Simulation summary

Calculations on the reaction Ru(EtCp)* + H2 → RuH(EtCp)* + H* (with that H on an atom that held the fragment) on hydroxylated monoclinic ZrO2(-111), with 4.5 bridging OH per nm², carrying the product of O-H* + Ru(EtCp)(dmpd) → O-Ru(EtCp)* + Hdmpd (supercell area 1.33 nm², p_gas = 10 Pa) with transition-state theory on r²SCAN+rVV10 (remark: not checked against measurements; a barrierless path may exist; includes a rearrangement of the surface; the adsorbed and transition states count from slightly different forms of the surface; the reference surface relaxed to a lower form; the surface rearranged as it relaxed; with estimated vibrations) yield an activation energy for reaction out of the adsorbed state from the Arrhenius equation at 250 °C of 0.31 eV, a lg(A/s⁻¹) for the forward reaction of the adsorbed reactant, T = 250 °C of 12.0, a log10 of the surface reaction rate constant relative to the adsorbed state, k in s⁻¹, T = 250 °C of 9.0 and a log10 of forward reaction events per site per second at 250 °C, disregarding the reverse reaction of -0.3.

Calculations on the reaction O-H* + HfCp(NMe2)3 → O-Hf(C5H5)(NMe2)2* + HNMe2 (HfCp(NMe2)3 = (cyclopentadienyl)tris(dimethylamido)hafnium) at a full inhibitor layer of 1-octanethiol (bound by OctSH + OH* → C8H17S* + H2O; 4.2 per nm²), less one molecule per cell, on amorphous HfO2 with 6.7 OH per nm² (1.19 nm² cell) with HSE06-D3(BJ)//r²SCAN+rVV10 (remark: not checked against measurements; a surface atom is drawn up, over an unknown barrier; one patch of a glass that a learned potential made; the top may be a constrained point on the way into the layer) yield a saddle-point energy relative to the isolated reactants of 1.39 eV and a shift of the transition-state energy by the inhibitor, inhibited less uninhibited surface, each at its best site of 3.14 eV.

With transition-state theory on rev-vdW-DF2//r²SCAN+rVV10, we obtain for tetrakis(dimethylamido)hafnium adsorbed on a full inhibitor layer of aniline (bound by aniline → C6H6N* + ½ H2; 3.9 per nm²), less one molecule per cell, on (110) face of molybdenum with a half monolayer of atomic oxygen adsorbed in threefold hollow positions (2×1 periodicity) (in-plane cell area 1.82 nm²) (remark: not checked against measurements; with estimated vibrations) a log10(k_des/s⁻¹) for molecular desorption at 150 °C of 11.8.

With transition-state theory on r²SCAN+rVV10, we obtain for the reaction [C4H7O2]* + MoO2Cl2 → Cl* + [C4H7O2]MoO2Cl* at a full inhibitor layer of butanoic acid (bound by nPrCOOH → C4H7O2* + ½ H2; 5.6 per nm²) on bare TiN(100) (1.78 nm² cell, gas at 10 Pa) (remark: not checked against measurements; from a constrained structure, not a true saddle; in the adsorbed product the ligand only bridges to the surface; the adsorbed precursor is ionized, so this holds only at about one per cell; the constraint may raise the top; the product can fall back, so it assumes a further step that takes 1 s; with estimated vibrations) a log10 of the site-normalised net rate (s⁻¹) at 250 °C, parallel reactions not considered of -18.7, a log10 of the site-normalised net rate (s⁻¹) at 400 °C, parallel reactions not considered of -17.9 and a log10 of the site-normalised net rate (s⁻¹) at 550 °C, parallel reactions not considered of -17.4.

With HSE06-D3(BJ)//r²SCAN+rVV10, we obtain for the reaction N-H* + Ru(PhEt)(Et-chd) → N-Ru(Et-chd)(PhEt·H)* (Ru(PhEt)(Et-chd) = (1-ethyl-1,4-cyclohexadiene)(ethylbenzene)ruthenium) on a-Si2N2O (NH2: 1.7 nm⁻², OH: 3.4 nm⁻², NH: 3.4 nm⁻²) (in-plane cell area 1.18 nm²) (remark: r2SCAN+rVV10 missed its lab check on barriers; a lower path may exist; crowded by its periodic images; its edge-sharing tetrahedra may be unusually reactive; one patch of a glass that a learned potential made; the slab has a lower form) a reaction barrier from the adsorbed state of 2.17 eV and a saddle-point energy relative to the isolated reactants of 1.09 eV.

Calculations on the reaction MoCl5 → MoCl4* + Cl* (opening one of the surface's Si-O bonds) on SiO2(101) (α-cristobalite, OCH3 coverage 4.9 nm⁻²) (supercell area 1.63 nm², p_gas = 10 Pa) with transition-state theory on r²SCAN+rVV10 (remark: this method missed its lab check on sticking probabilities; a lower path may exist; with estimated vibrations) yield a lg(A/s⁻¹) for the forward reaction of the adsorbed reactant, T = 250 °C of 11.5 and a log10 of the surface reaction rate constant relative to the adsorbed state, k in s⁻¹, T = 250 °C of -16.9.

Calculations on RuO4 adsorbed on a full inhibitor layer of 1-octanethiol (bound by OctSH → C8H17S* + ½ H2; 6.1 per nm²), less one molecule per cell, on bare Cu(111) (1.48 nm² cell) with transition-state theory on r²SCAN+rVV10 (remark: not checked against measurements; with estimated vibrations) yield an Arrhenius desorption activation energy of the intact molecule at 250 °C of 3.17 eV, a log10 of the prefactor of molecular desorption in s⁻¹ at 250 °C of 17.0, a log10(k_des/s⁻¹) for molecular desorption at 150 °C of -20.7, a log10(k_des/s⁻¹) for molecular desorption at 250 °C of -13.5 and a log10(k_des/s⁻¹) for molecular desorption at 350 °C of -8.6.

Calculations on the reaction [C4H9O3P]H* + Ru(EtCp)2 → [C4H9O3P]Ru(EtCp)* + EtCpH (Ru(EtCp)2 = bis(ethylcyclopentadienyl)ruthenium) at a full inhibitor layer of butylphosphonic acid (bound by BuPO3H2 → PC4H10O3* + H*; 2.8 per nm²) on wurtzite-structure (B4) CoO(0001) with 5.7 bridging OH per nm², standing in for the native oxide of cobalt (in-plane cell area 1.40 nm²) with optB88-vdW//r²SCAN+rVV10 (remark: not checked against measurements; an unconfirmed saddle; this method nearly closes the oxide's gap) yield a saddle-point energy relative to the isolated reactants of 0.49 eV and a reaction barrier from the adsorbed state of 1.79 eV.

With rev-vdW-DF2//r²SCAN+rVV10, we obtain for HfCl4 adsorbed on a full inhibitor layer of 1-hexene (bound by BuCHCH2 → C6H11* + ½ H2; 4.4 per nm²), less one molecule per cell, on clean Ru(0001) surface (in-plane cell area 1.57 nm²) (remark: not checked against measurements; it binds more strongly between the inhibitors) an E_ads of the molecule (negative = bound) of -0.60 eV.

With r²SCAN+rVV10, we obtain for the reaction MoO2Cl2 → MoO2Cl* + Cl* at a full inhibitor layer of butylphosphonic acid (bound by BuPO3H2 → PC4H10O3* + ½ H2; 4.8 per nm²) on clean Pt(111) surface (in-plane cell area 1.67 nm²) (remark: not checked against measurements) a reaction energy to the adsorbed products, relative to the separated reactants of -0.33 eV.

Calculations on the reaction Ru(EtCp)2 → C14H17Ru* + H* (by C-H scission, with the H going to the surface's O; Ru(EtCp)2 = bis(ethylcyclopentadienyl)ruthenium) on (110) face of tungsten with a half monolayer of atomic oxygen adsorbed in threefold hollow positions (2×1 periodicity) (in-plane cell area 1.13 nm²) with RPBE//r²SCAN+rVV10 (remark: not checked against measurements) yield a reaction energy to the adsorbed products, relative to the separated reactants of 1.31 eV.

With transition-state theory on rev-vdW-DF2//r²SCAN+rVV10, we obtain for the reaction C4H9S* + H2O → BuSH + OH* at a full inhibitor layer of butanethiol (bound by BuSH + OH* → C4H9S* + H2O; 4.1 per nm²) on amorphous MoO3 with 4.1 OH/nm² (model of the native oxide on Mo) (supercell area 1.46 nm², p_gas = 10 Pa) (remark: r2SCAN+rVV10 missed its lab check on layers' densities and losses; an upper limit; from a constrained structure, not a true saddle; one patch of a glass that a learned potential made; with estimated vibrations) an activation energy for reaction out of the adsorbed state from the Arrhenius equation at 250 °C of 1.37 eV, a log10 of the surface reaction rate constant relative to the adsorbed state, k in s⁻¹, T = 250 °C of 1.3 and a lg of the reactive collision probability at the surface at 250 °C of -11.3.

Calculations on the reaction Ge-H* + Si3H8 → Ge-SiH(SiH3)2* + H2 on dimerized (100) face of Si0.5Ge0.5 (2×1 reconstruction, every dimer atom singly H-terminated) (in-plane cell area 1.22 nm²) with rev-vdW-DF2//r²SCAN+rVV10 (remark: r2SCAN+rVV10 missed its lab check on barriers; one random arrangement of the alloy) yield a reaction barrier from the adsorbed state of 1.64 eV and a saddle-point energy relative to the isolated reactants of 1.19 eV.

With rev-vdW-DF2//r²SCAN+rVV10, we obtain for the reaction MoCl5 → MoCl4* + Cl* on hydroxylated hexagonal La2O3(0001), with 10.0 OH per nm² (1.20 nm² cell) (remark: r2SCAN+rVV10 missed its lab check on barriers; a higher saddle may lie on the way; a lower path may exist; includes a rearrangement of the surface; other bonds change too; the slab has a lower form; the surface has many forms, and lower ones may exist) a reaction barrier from the adsorbed state of 0.34 eV.

Calculations on the reaction [C6H6N]* + Mo(PhEt)2 → [C6H6N]Mo(PhEt)* + PhEt (Mo(PhEt)2 = bis(ethylbenzene)molybdenum) at a full inhibitor layer of aniline (bound by aniline + OH* → C6H6N* + H2O; 4.5 per nm²) on amorphous Al2O3 film surface with an areal OH density of 7.2/nm² (supercell area 1.11 nm², p_gas = 10 Pa) with transition-state theory on optB88-vdW//r²SCAN+rVV10 (remark: not checked against measurements; one patch of a glass that a learned potential made; the slab has a lower form; with estimated vibrations) yield a log10[k_des(product) (s⁻¹)] at 250 °C of 12.6.

With transition-state theory on HSE06-D3(BJ)//r²SCAN+rVV10, we obtain for the reaction C5H13O2Si* + H2 → C5H14O2Si + H* at a full inhibitor layer of trimethoxy(propyl)silane (bound by Si(nPr)(OMe)3 + H* → SiC5H13O2* + CH4O; 2.0 per nm²) on amorphous WO3 with 4.1 OH per nm² (a model of tungsten's native oxide) (1.46 nm² cell, gas at 10 Pa) (remark: r2SCAN+rVV10 missed its lab check on layers' densities and losses; one patch of a glass that a learned potential made; the saddle covers only part of the step; with estimated vibrations) a log10 of the site-normalised net rate (s⁻¹) at 150 °C, parallel reactions not considered of -26.4, a log10 of the site-normalised net rate (s⁻¹) at 250 °C, parallel reactions not considered of -20.9, a log10 of the site-normalised net rate (s⁻¹) at 350 °C, parallel reactions not considered of -17.1 and a log10 of the site-normalised net rate (s⁻¹) at 450 °C, parallel reactions not considered of -14.4.